Simulation summary

At the r2SCAN level, the Zr-H pair (Zr on Cu's site and interstitial H) in Cu (Fm-3m) (108-site supercell, 3.13 Å apart, sharing 3 host neighbours, H beside 6 Cu) shows a shortest hydrogen-copper distance of 1.84 angstrom.
According to transition-state theory on optB88-vdW//r2SCAN+rVV10, the reaction C3H9OSi* + H* → C3H10OSi at a full inhibitor layer of (dimethylamino)trimethylsilane (bound by SiMe3(NMe2) + H* → SiC3H9* + C2H7N; 3.0 per nm²) on m-ZrO2(-111) hydroxylated with 4.5 bridging OH nm⁻² (1.33 nm² periodic slab model) (remark: r2SCAN+rVV10 missed its lab check on layers' densities and losses; the loss may only thin the layer) has a log10 of the site-normalised net rate (s⁻¹) at 150 °C, parallel reactions not considered of -4.1, a log10 of the site-normalised net rate (s⁻¹) at 250 °C, parallel reactions not considered of 0.2, a log10 of the site-normalised net rate (s⁻¹) at 350 °C, parallel reactions not considered of 3.2 and a log10 of the site-normalised net rate (s⁻¹) at 450 °C, parallel reactions not considered of 5.2.
According to ωB97M-V/SMD//B3LYP-D4 with no outer waters, aqueous [Al(C2H3O2)3(H2O)3] (octahedral, singlet, ligand bound by 3 carboxyl O; ligand, in any protonation state: acetate) has a Wiberg bond order, Al–carboxyl O (minimum) of 0.42, a maximum Al–O(carboxyl) Wiberg bond index (WBI) of 0.43 and an Al–O(H2O) WBI of 0.35.
At the ωB97M-V/SMD//B3LYP-D4 level, the first transition state in the aqueous cleavage of the In-As bond of In(OH)2(H2O)-AsH2 (a cluster model of InAs) by HCl (3 further explicit waters, etchant at 1 mol/L, its parts already together, a path on which the metal first binds the new group; at this point: In-Cl forms) shows a Wiberg bond order (WBO) of the indium–arsenic bond to the leaving group of 0.99, a q_IAO(central In) of 1.24 e, a q_IAO(leaving As) of -0.10 e and an In-Cl Wiberg bond order (forming bond) of 0.25.
At the PBE0-D3(BJ)/SMD//B3LYP-D4 level, rupture of the Si–O bond of Si(OH)3-OSi(OH)3 (a molecular model of SiO2) on water attack assisted by 1,2-diaminoethane in aqueous medium (with 3 extra explicit water molecules and 1 M etchant, via an associative route) (remark: this method missed its lab check) shows a maximum Gibbs energy rise from the reactants or any minimum to a later transition state at 25 °C of 52.9 kJ/mol and a lg(k/s⁻¹) per bond from Eyring theory at 25 °C and c(etchant) = 1 mol/L of 3.5.
According to r2SCAN+rVV10, polar orthorhombic (Pca21) HfO2 with Si on 6.25% of the cation sites and uncompensated vacancies on 3.12% of the O sites (stress-free, one quasi-random Hf30Si2O62 cell, single domain, axis 1 the long one and 3 along the polarization as counted from fluorite) has a clamped-ion piezoelectric constant e33 of 0.53 C/m², an ion-relaxation contribution to e33 of -2.14 C/m² and an elastic constant C33 without internal-strain relaxation of 452 GPa.
According to LDA, wurtzite Al0.67Sc0.33N doped with 8.33% La on the cation sites ((0001) layer biaxially strained by +2%, one Al28Sc16La4N48 quasirandom cell, no configurational averaging) (remark: not checked against measurements) has a static dielectric constant perpendicular to c at fixed strain of 11.92 and a static relative permittivity ε_r along c at constant strain of 17.81.
According to LAK with a full core hole on r2SCAN geometries, an O atom (neighbours Ga at 1.92 Å (which has 4 O), In at 2.12 Å (5 O), In at 2.15 Å (5 O); 2.53 Å from the defect) at an O vacancy (charge 0; the missing O was bonded to 3 Ga; nearest metals Ga at 1.5 Å, Ga at 1.7 Å, Ga at 2.5 Å, In at 3.0 Å and Ga at 3.3 Å) in amorphous In-Ga oxide (In:Ga = 1:1) (1 eV broadening, energy scale calibrated to ZnO's measured peak) (remark: such values missed their lab check; a learned potential made the glass) has an O K-edge XANES onset energy at σ = 0.25 Mb of 530.89 eV, an O K-edge XAS centroid (528–548 eV) of 538.39 eV, an E_peak (O K-edge XAS, peak 1 of 4) of 533.0 eV, a photon energy of O K-edge absorption peak 2 of 4 of 535.8 eV, an oxygen K-edge NEXAFS peak position (3rd peak out of 4) of 538.1 eV and a location of the 4th of 4 maxima in the O K-edge absorption cross-section of 542.9 eV.